Simulation summary

Formula & System & Theory & vF (Fermi-surface average) [×10⁵ m/s] \\
\hline
cubic SrNbO₃ & r2SCAN structure & r2SCAN+SOC & 6.95 \\